Computed values

1. CaGdAl3O7 [P21, no. 4]: r²SCAN shifted to the HSE06 gap optical absorption edge at 1 μm⁻¹ (direct transitions only) 6.19 eV, calculated onset–gap separation (E_onset − E_gap) 0.33 eV, optical absorption edge at 10 μm⁻¹ (direct transitions only) 6.75 eV, direct contribution to the absorption coefficient at 589 nm 0.00 per μm, ideal PCE at 0.5 μm absorber thickness (direct transitions only) 0.0 %
2. C16H12CdCl2N4O2 [C2/c, no. 15]: r²SCAN+rVV10 shifted to the HSE06 gap optical absorption edge at 1 μm⁻¹ (direct transitions only) 4.08 eV, calculated onset–gap separation (E_onset − E_gap) 0.03 eV, optical absorption edge at 10 μm⁻¹ (direct transitions only) 4.27 eV, direct contribution to the absorption coefficient at 589 nm 0.00 per μm, ideal PCE at 0.5 μm absorber thickness (direct transitions only) 0.0 %
3. Na2TlAsCl6 [R3, no. 146]: r²SCAN+rVV10 shifted to the HSE06 gap optical absorption edge at 1 μm⁻¹ (direct transitions only) 3.80 eV, calculated onset–gap separation (E_onset − E_gap) 0.05 eV, optical absorption edge at 10 μm⁻¹ (direct transitions only) 4.06 eV, direct contribution to the absorption coefficient at 589 nm 0.00 per μm, ideal PCE at 0.5 μm absorber thickness (direct transitions only) 0.2 %
4. In4Br7 [R-3m]: r²SCAN+rVV10 shifted to the HSE06 gap optical absorption edge at 1 μm⁻¹ (direct transitions only) 3.21 eV, calculated onset–gap separation (E_onset − E_gap) 0.25 eV, optical absorption edge at 10 μm⁻¹ (direct transitions only) 3.53 eV, direct contribution to the absorption coefficient at 589 nm 0.00 per μm, ideal PCE at 0.5 μm absorber thickness (direct transitions only) 2.7 %
5. CsSrSbBr6 [P312, no. 149]: r²SCAN+rVV10 shifted to the HSE06 gap optical absorption edge at 1 μm⁻¹ (direct transitions only) 3.78 eV, calculated onset–gap separation (E_onset − E_gap) 0.01 eV, optical absorption edge at 10 μm⁻¹ (direct transitions only) 3.91 eV, direct contribution to the absorption coefficient at 589 nm 0.00 per μm, ideal PCE at 0.5 μm absorber thickness (direct transitions only) 0.3 %
6. amblygonite (LiAl(PO4)F): r²SCAN shifted to the HSE06 gap optical absorption edge at 1 μm⁻¹ (direct transitions only) 9.27 eV, calculated onset–gap separation (E_onset − E_gap) 1.13 eV, optical absorption edge at 10 μm⁻¹ (direct transitions only) 9.92 eV, direct contribution to the absorption coefficient at 589 nm 0.00 per μm, ideal PCE at 0.5 μm absorber thickness (direct transitions only) 0.0 %
7. CsRbThCl6 [P-31c, no. 163]: r²SCAN+rVV10 shifted to the HSE06 gap optical absorption edge at 1 μm⁻¹ (direct transitions only) 6.84 eV, calculated onset–gap separation (E_onset − E_gap) 0.22 eV, optical absorption edge at 10 μm⁻¹ (direct transitions only) 6.88 eV, direct contribution to the absorption coefficient at 589 nm 0.00 per μm, ideal PCE at 0.5 μm absorber thickness (direct transitions only) 0.0 %
8. barium tetragermanate [P321, no. 150]: r²SCAN shifted to the HSE06 gap optical absorption edge at 1 μm⁻¹ (direct transitions only) 5.44 eV, calculated onset–gap separation (E_onset − E_gap) 0.24 eV, optical absorption edge at 10 μm⁻¹ (direct transitions only) 6.25 eV, direct contribution to the absorption coefficient at 589 nm 0.00 per μm, ideal PCE at 0.5 μm absorber thickness (direct transitions only) 0.0 %
9. C14H13AgBF4N5 [P-1, no. 2]: r²SCAN+rVV10 shifted to the HSE06 gap optical absorption edge at 1 μm⁻¹ (direct transitions only) 3.21 eV, calculated onset–gap separation (E_onset − E_gap) 0.02 eV, optical absorption edge at 10 μm⁻¹ (direct transitions only) 3.72 eV, direct contribution to the absorption coefficient at 589 nm 0.00 per μm, ideal PCE at 0.5 μm absorber thickness (direct transitions only) 2.1 %
10. ScTaSi2O8 [I-4m2, no. 119]: r²SCAN shifted to the HSE06 gap optical absorption edge at 1 μm⁻¹ (direct transitions only) 5.67 eV, calculated onset–gap separation (E_onset − E_gap) 0.32 eV, optical absorption edge at 10 μm⁻¹ (direct transitions only) 5.90 eV, direct contribution to the absorption coefficient at 589 nm 0.00 per μm, ideal PCE at 0.5 μm absorber thickness (direct transitions only) 0.0 %
11. alpha-cupric molybdate: r²SCAN shifted to the HSE06 gap optical absorption edge at 1 μm⁻¹ (direct transitions only) 3.86 eV, calculated onset–gap separation (E_onset − E_gap) 0.08 eV, optical absorption edge at 10 μm⁻¹ (direct transitions only) 4.60 eV, direct contribution to the absorption coefficient at 589 nm 0.00 per μm, ideal PCE at 0.5 μm absorber thickness (direct transitions only) 0.2 %
12. K5HCl4 [Immm]: r²SCAN+rVV10 shifted to the HSE06 gap optical absorption edge at 1 μm⁻¹ (direct transitions only) 5.32 eV, calculated onset–gap separation (E_onset − E_gap) 0.49 eV, optical absorption edge at 10 μm⁻¹ (direct transitions only) 5.49 eV, direct contribution to the absorption coefficient at 589 nm 0.00 per μm, ideal PCE at 0.5 μm absorber thickness (direct transitions only) 0.0 %
13. Zn2(O2)F4 [C2/m, no. 12]: r²SCAN+rVV10 shifted to the HSE06 gap optical absorption edge at 1 μm⁻¹ (direct transitions only) 4.82 eV, calculated onset–gap separation (E_onset − E_gap) 0.17 eV, optical absorption edge at 10 μm⁻¹ (direct transitions only) 5.14 eV, direct contribution to the absorption coefficient at 589 nm 0.00 per μm, ideal PCE at 0.5 μm absorber thickness (direct transitions only) 0.0 %
14. K2MgNiF6 [P4/mmm]: r²SCAN+U shifted to the HSE06 gap optical absorption edge at 1 μm⁻¹ (direct transitions only) 6.83 eV, calculated onset–gap separation (E_onset − E_gap) 0.45 eV, optical absorption edge at 10 μm⁻¹ (direct transitions only) 6.90 eV, direct contribution to the absorption coefficient at 589 nm 0.00 per μm, ideal PCE at 0.5 μm absorber thickness (direct transitions only) 0.0 %
15. Ba3(CO3)Cl4 [Pnma]: r²SCAN shifted to the HSE06 gap optical absorption edge at 1 μm⁻¹ (direct transitions only) 7.16 eV, calculated onset–gap separation (E_onset − E_gap) 0.65 eV, optical absorption edge at 10 μm⁻¹ (direct transitions only) 7.56 eV, direct contribution to the absorption coefficient at 589 nm 0.00 per μm, ideal PCE at 0.5 μm absorber thickness (direct transitions only) 0.0 %
16. marinite lithium manganese sulfate: r²SCAN+U shifted to the HSE06 gap optical absorption edge at 1 μm⁻¹ (direct transitions only) 6.55 eV, calculated onset–gap separation (E_onset − E_gap) 0.18 eV, optical absorption edge at 10 μm⁻¹ (direct transitions only) 8.05 eV, direct contribution to the absorption coefficient at 589 nm 0.00 per μm, ideal PCE at 0.5 μm absorber thickness (direct transitions only) 0.0 %